Crystal	Space group	Functional	Phonon-corrected volume V at room temperature from the r2SCAN meta-GGA [Å^3/atom]
CdAg₂GeTe₄	I-4	r²SCAN+rVV10, at 300 K with vibrations	31.85
SnInZr	Cmcm	r²SCAN, at 300 K with vibrations	22.99
B3 beryllium sulphide	-	r²SCAN, at 300 K with vibrations	14.61
cubic Laves phase lanthanum dialuminide	Fd-3m	r²SCAN+rVV10, at 300 K with vibrations	22.49
Pt₄La₃Ca₃	R-3	r²SCAN+rVV10, at 300 K with vibrations	26.55
La3In5O12	Ia-3d	r²SCAN, at 300 K with vibrations	15.09
AlLa₂Sb₄	P-4m2	r²SCAN+rVV10, at 300 K with vibrations	29.64
CaYBiSe4	P2/m	r²SCAN, at 300 K with vibrations	29.22